DFT results

1. C$_{13}$H$_{10}$BrNO (space group P-1, no. 2): r²SCAN+rVV10 electron density of states mass 9.8 m_e, effective density of conduction states at 300 K 7.6e+20 per cm³, distance to the next conduction band 0.00 eV, hole mass 8.3 m_e, hole density of states mass 6.7 m_e, effective density of valence states at 300 K 4.3e+20 per cm³